Task: estimate the r²SCAN result for the (001) surface of Li3MgGeP3 [Cc] (remark: may be polar).
Answer: surface energy 0.72 J/m2